{"formula": "amorphous SiO2 with 4.1 OH per nm²", "case": "reaction O-H* + SiPh(OMe)3 → O-SiPh(OMe)2* + MeOH (SiPh(OMe)3 = trimethoxy(phenyl)silane), 1.45 nm² cell, gas at 10 Pa", "xc": "transition-state theory on HSE06-D3(BJ)//r2SCAN+rVV10", "remark": "r2SCAN+rVV10 missed its lab check on sticking probabilities; one patch of a glass that a learned potential made; the slab has a lower form", "log10 of the net rate per site in s⁻¹ at 150 °C, ignoring competing reactions": -6.1, "log10 of the net rate per site in s⁻¹ at 250 °C, ignoring competing reactions": -4.0, "log10 of the net rate per site in s⁻¹ at 350 °C, ignoring competing reactions": -4.2, "log10 of the net rate per site in s⁻¹ at 450 °C, ignoring competing reactions": -4.3}
{"formula": "bare TiN(100)", "case": "reaction Mo(PhEt)2 → Mo(PhEt)* + PhEt* (Mo(PhEt)2 = bis(ethylbenzene)molybdenum) at a full inhibitor layer of bis(dimethylamino)dimethylsilane (bound by SiMe2(NMe2)2 → SiC4H12N* + C2H6N*; 1.1 per nm²), less one molecule per cell,, 1.78 nm² cell, gas at 10 Pa", "xc": "transition-state theory on rev-vdW-DF2//r2SCAN+rVV10", "remark": "not checked against measurements; a by-product's leaving isn't counted; a structure isn't fully relaxed; from a constrained structure, not a true saddle; with estimated vibrations", "log10 of the net rate per site in s⁻¹ at 150 °C, ignoring competing reactions": 4.2, "log10 of the net rate per site in s⁻¹ at 250 °C, ignoring competing reactions": 3.9, "log10 of the net rate per site in s⁻¹ at 350 °C, ignoring competing reactions": 1.4}
{"formula": "W(110) (clean surface)", "case": "reaction [C5H14NSi]* + HfCp(NMe2)3 → NMe2* + [C5H14NSi]Hf(C5H5)(NMe2)2* (HfCp(NMe2)3 = (cyclopentadienyl)tris(dimethylamido)hafnium) at a full inhibitor layer of (dimethylamino)trimethylsilane (bound by SiMe3(NMe2) → SiC5H14N* + ½ H2; 2.0 per nm²), A = 1.48 nm², P = 10 Pa", "xc": "transition-state theory on optB88-vdW//r2SCAN+rVV10", "remark": "not checked against measurements; from a constrained structure, not a true saddle; the final products' energy is unknown; with estimated vibrations", "log10 of the net rate per site in s⁻¹ at 150 °C, ignoring competing reactions": -32.5, "log10 of the net rate per site in s⁻¹ at 250 °C, ignoring competing reactions": -27.7, "log10 of the net rate per site in s⁻¹ at 350 °C, ignoring competing reactions": -24.3}
{"formula": "amorphous Si3N4 with 4.3 NH2 and 4.3 NH per nm²", "case": "reaction [C2H3O2]* + Ru(tmm)(CO)3 → [C2H3O2]Ru(tmm)(CO)2* + CO (Ru(tmm)(CO)3 = tricarbonyl(trimethylenemethane)ruthenium) at a full inhibitor layer of acetic acid (bound by AcOH + NH2* → C2H3O2* + NH3; 4.3 per nm²), 1.16 nm² cell, gas at 10 Pa", "xc": "transition-state theory on HSE06-D3(BJ)//r2SCAN+rVV10", "remark": "not checked against measurements; an unconfirmed saddle; its edge-sharing tetrahedra may be unusually reactive; one patch of a glass that a learned potential made; the slab has a lower form; with estimated vibrations", "log10 of the net rate per site in s⁻¹ at 150 °C, ignoring competing reactions": -16.9, "log10 of the net rate per site in s⁻¹ at 250 °C, ignoring competing reactions": -13.7, "log10 of the net rate per site in s⁻¹ at 350 °C, ignoring competing reactions": -11.5}
{"formula": "Ru(0001) (clean surface)", "case": "reaction RuO4 → RuO4* (between the inhibitors) at a full inhibitor layer of hexafluoroacetylacetone (enol) (bound by Hhfac → C5HO2F6* + ½ H2; 2.5 per nm²), A = 1.57 nm², P = 10 Pa", "xc": "transition-state theory on r2SCAN+rVV10", "remark": "not checked against measurements; from a constrained structure, not a true saddle; the top may be a constrained point on the way into the layer; with estimated vibrations", "log10 of the net rate per site in s⁻¹ at 150 °C, ignoring competing reactions": -3.1, "log10 of the net rate per site in s⁻¹ at 250 °C, ignoring competing reactions": -2.4, "log10 of the net rate per site in s⁻¹ at 350 °C, ignoring competing reactions": -1.9}
{"formula": "H-covered Si0.5Ge0.5(100)-(2×1) in which both atoms of every dimer carry one H each", "case": "reaction Ge-H* + SiMe3(NMe2) → Ge-SiMe3* + HNMe2 (SiMe3(NMe2) = (dimethylamino)trimethylsilane), A = 1.22 nm², P = 10 Pa", "xc": "transition-state theory on ωB97M-V//r2SCAN+rVV10", "remark": "r2SCAN+rVV10 missed its lab check on sticking probabilities; one random arrangement of the alloy", "log10 of the net rate per site in s⁻¹ at 150 °C, ignoring competing reactions": -10.1, "log10 of the net rate per site in s⁻¹ at 250 °C, ignoring competing reactions": -8.5, "log10 of the net rate per site in s⁻¹ at 350 °C, ignoring competing reactions": -7.4, "log10 of the net rate per site in s⁻¹ at 450 °C, ignoring competing reactions": -6.6}
{"formula": "amorphous Al2O3 with 7.2 OH per nm²", "case": "reaction O-H* + Mo(NtBu)2(NMe2)2 → O-Mo(NtBu)2(NMe2)* + HNMe2 (Mo(NtBu)2(NMe2)2 = bis(tert-butylimido)bis(dimethylamido)molybdenum) at a full inhibitor layer of (dimethylamino)trimethylsilane (bound by SiMe3(NMe2) + H* → SiC3H9* + C2H7N; 2.7 per nm²), less one molecule per cell,, 1.11 nm² cell, gas at 10 Pa", "xc": "transition-state theory on HSE06-D3(BJ)//r2SCAN+rVV10", "remark": "not checked against measurements; a surface atom is drawn up, over an unknown barrier; crowded by its periodic images; from a constrained structure, not a true saddle; one patch of a glass that a learned potential made; the slab has a lower form; the true top may be higher; with estimated vibrations", "log10 of the net rate per site in s⁻¹ at 150 °C, ignoring competing reactions": -2.5, "log10 of the net rate per site in s⁻¹ at 250 °C, ignoring competing reactions": -3.1, "log10 of the net rate per site in s⁻¹ at 350 °C, ignoring competing reactions": -3.5}
{"formula": "Cu(111) (clean surface)", "case": "reaction Ti(NMe2)4 → C8H23N4Ti* + H* (by C-H scission; Ti(NMe2)4 = tetrakis(dimethylamido)titanium), A = 0.88 nm², P = 10 Pa", "xc": "transition-state theory on rev-vdW-DF2//r2SCAN+rVV10", "remark": "this method missed its lab check on sticking probabilities; assumes that the H is carried off; crowded by its periodic images; with estimated vibrations", "log10 of the net rate per site in s⁻¹ at 150 °C, ignoring competing reactions": -2.2, "log10 of the net rate per site in s⁻¹ at 250 °C, ignoring competing reactions": -2.6, "log10 of the net rate per site in s⁻¹ at 350 °C, ignoring competing reactions": -2.8, "log10 of the net rate per site in s⁻¹ at 450 °C, ignoring competing reactions": -2.9}
{"formula": "amorphous HfO2 with 6.7 OH per nm²", "case": "reaction [C4H9O3P]H* + MoO2Cl2 → [C4H9O3P]MoOCl2(OH)* at a full inhibitor layer of butylphosphonic acid (bound by BuPO3H2 + OH* → PC4H10O3* + H2O; 3.3 per nm²), less one molecule per cell,, 1.19 nm² cell, gas at 10 Pa", "xc": "transition-state theory on optB88-vdW//r2SCAN+rVV10", "remark": "not checked against measurements; one patch of a glass that a learned potential made; the product can fall back, so it assumes a further step that takes 1 s; with estimated vibrations", "log10 of the net rate per site in s⁻¹ at 250 °C, ignoring competing reactions": -5.8, "log10 of the net rate per site in s⁻¹ at 400 °C, ignoring competing reactions": -7.6, "log10 of the net rate per site in s⁻¹ at 550 °C, ignoring competing reactions": -8.7}
{"formula": "Mo(110)-(2×1)-O (0.5 ML, threefold hollow sites)", "case": "reaction aniline → C6H6N* + H* (by C-H scission, on the surface's metal atoms), A = 1.12 nm², P = 10 Pa", "xc": "transition-state theory on rev-vdW-DF2//r2SCAN+rVV10", "remark": "this method missed its lab check on sticking probabilities; assumes that the H is carried off; with estimated vibrations", "log10 of the net rate per site in s⁻¹ at 150 °C, ignoring competing reactions": -0.2, "log10 of the net rate per site in s⁻¹ at 250 °C, ignoring competing reactions": -0.3, "log10 of the net rate per site in s⁻¹ at 350 °C, ignoring competing reactions": -0.4, "log10 of the net rate per site in s⁻¹ at 450 °C, ignoring competing reactions": -0.5}
{"formula": "model native oxide of Cu: Cu2O(100), bridging OH coverage 5.6 per nm²", "case": "reaction O-H* + Ta(NMe2)5 → O-Ta(NMe2)4* + HNMe2 (Ta(NMe2)5 = pentakis(dimethylamido)tantalum), A = 1.43 nm², P = 10 Pa", "xc": "transition-state theory on HSE06-D3(BJ)//r2SCAN+rVV10", "remark": "r2SCAN+rVV10 missed its lab check on sticking probabilities", "log10 of the net rate per site in s⁻¹ at 150 °C, ignoring competing reactions": 4.1, "log10 of the net rate per site in s⁻¹ at 250 °C, ignoring competing reactions": 4.0, "log10 of the net rate per site in s⁻¹ at 350 °C, ignoring competing reactions": 3.6, "log10 of the net rate per site in s⁻¹ at 450 °C, ignoring competing reactions": 2.8}
{"formula": "hydroxylated m-ZrO2(-111) surface (4.5 bridging OH/nm²)", "case": "reaction O-H* + HfCp2Me2 → O-Hf(C5H5)2Me* + CH4 (HfCp2Me2 = bis(cyclopentadienyl)dimethylhafnium), A = 1.33 nm², P = 10 Pa", "xc": "transition-state theory on HSE06-D3(BJ)//r2SCAN+rVV10", "remark": "r2SCAN+rVV10 missed its lab check on sticking probabilities; includes a rearrangement of the surface", "log10 of the net rate per site in s⁻¹ at 150 °C, ignoring competing reactions": 4.1, "log10 of the net rate per site in s⁻¹ at 250 °C, ignoring competing reactions": 4.1, "log10 of the net rate per site in s⁻¹ at 350 °C, ignoring competing reactions": 4.0, "log10 of the net rate per site in s⁻¹ at 450 °C, ignoring competing reactions": 3.7}